Calculated properties

When the reaction Mo((CH3)3CN)2(N(CH3)2)2* + O* → Mo((CH3)3CN)2(CH3NCH2)(N(CH3)2)* + OH* on Mo(110) precovered with 9.1 O per nm² (slab cell with a surface area of 1.75 nm²) is calculated with rev-vdW-DF2 (remark: this method missed its lab check on clean surfaces' barriers; the clean surface's cell may differ in width), the transition-state destabilisation relative to the clean surface, both energies referenced to the gas (positive = less stable) is 2.11 eV.
When the reaction CH3OH* → CH3* + OH* on Ru(0001) precovered with 1.3 (EtCp) per nm² (1.59 nm² cell) is calculated with RPBE//rev-vdW-DF2 (remark: only an estimate, as no saddle converged; the clean surface's cell may differ in width), the transition-state destabilisation relative to the clean surface, both energies referenced to the gas (positive = less stable) is -0.01 eV.
When the dissociation step H2(a) → 2 H(a) on Ir(111) bearing an adlayer of 2.5 EtCp per square nanometre (slab cell with a surface area of 1.61 nm²) is calculated with RPBE//rev-vdW-DF2 (remark: the saddle is mainly another motion than the bond's breaking; the clean surface's cell may differ in width; the clean surface's value is doubtful), the transition-state destabilisation relative to the clean surface, both energies referenced to the gas (positive = less stable) is 0.62 eV.
When the reaction N2H4* → NH2NH* + H* on Rh(111) precovered with 1.3 acac per nm² (1.57 nm² cell, acac: acetylacetonate) is calculated with r2SCAN+rVV10//rev-vdW-DF2 (remark: the same calculation in rev-vdW-DF2 missed its lab check on clean surfaces' barriers; the slab's lower magnetic state isn't used; the clean surface's cell may differ in width), the transition-state destabilisation relative to the clean surface, both energies referenced to the gas (positive = less stable) is -0.11 eV.